DFT results

Calculations on AlRhFeHf (F-43m) with AM05 yield a volume of 14.1 Å³ per atom. Calculations on MoCrAs2 (Pmc2_1) with HSE12s yield a calculated band gap of 0.00 eV. Calculations on C6Cl4S4 (P21/c) (+2.4% uniaxial strain along [001]) with SevenNet-l3i5+D3(BJ) (machine-learned potential) (remark: doubtful: it relaxed to a cell whose proportions differ from the given one's by over 8%) yield an energy relative to the unstrained cell of 0.115 meV/atom and a uniaxial stress, positive in tension of 0.048 GPa. Calculations on Mo2TiPtSe8 (P2/m) (at 2 GPa) with rev-vdW-DF2 yield a volume of 20.2 Å³ per atom. With MACE-MPA-0 (machine-learned potential), we obtain for Pt7Co (I4/mmm) (remark: not the ground state) an elastic Debye temperature of 263.2 K. With r2SCAN, we obtain for C4H14I2CoN2O6 (P21/c) a lowest optical phonon at the zone centre (negative if imaginary) of 29.41 cm⁻¹. With LDA, we obtain for HBr3 (P2_1/m) a volume of 24.0 Å³ per atom. With r2SCAN, we obtain for PtTi4Hf2Sb (Pm) a density of states within about 0.2 eV of the Fermi level of 0.867 states/eV per atom. Calculations on C6HBr2N3O6 (C2) (at 1.5 GPa) with rVV10 yield a lowest optical phonon at the zone centre (negative if imaginary) of 50.15 cm⁻¹. Calculations on Pt2FeCr (C2/m) with TM (remark: doubtful) yield a density of states within about 0.4 eV of the Fermi level of 0.957 states/eV per atom, a spin polarisation near the Fermi level of 7.19 % and a largest spin moment on one atom of 2.748 μB. Calculations on AlIn4P5 (I-4m2) with PET-OMat-S (machine-learned potential) yield a bulk modulus of 63 GPa. With PET-OMat-S+D3(BJ) (machine-learned potential), we obtain for Hg2Cd2MgS5 (R3m) a formation energy of -0.65 eV per atom.